Simulation summary

crystal & symmetry & case & theory & remark & log10 of the solubility in N atoms per host atom (100 °C) & log10 of the solubility in N atoms per host atom (400 °C) & log10 of the solubility in N atoms per host atom (800 °C) \\
\hline
pentatitanium trisilicide (Ti₅Si₃) & P6₃/mcm & N interstitial defect (Nᵢ), in equilibrium with N₂ at 1 bar, compound phases excluded & PBEsol on rescaled r2SCAN geometries & not checked against measurements; beyond the dilute limit, so only a formal value & 49.7 & 25.2 & 13.9 \\
rhenium (Re) & P6₃/mmc & N interstitial defect (Nᵢ), in 1 bar NH₃ + 1 bar H₂, provided no compound precipitates & RPBE on rescaled r2SCAN geometries & the same calculation in r2SCAN missed its lab check on heats of solution & -15.2 & -8.0 & -4.4 \\